DFT results

low-density a-InGaZnO4 model with ρ = 4.75 g·cm⁻³, O atom (of a hydroxyl; neighbours Ga at 1.85 Å (which has 4 O), Zn at 1.93 Å (4 O); H at 1.014 Å; 1.01 Å from the defect) at interstitial H (charge -1; as a hydroxyl; nearest metals Ga at 2.3 Å, Zn at 2.5 Å, Ga at 2.7 Å, Ga at 2.8 Å and Zn at 3.0 Å) by HSE06 ΔSCF on r2SCAN geometries (remark: a learned potential made the glass; it may ionize in a larger cell; metals trap two of the electrons, and in HSE06 such forms are almost never as stable as charge +1; includes a lasting rearrangement of the glass; without the cell's charged background, about 0.2 eV higher per unit of positive charge) => O 1s core-level binding energy shift relative to the O average in the defect-free film 1.00 eV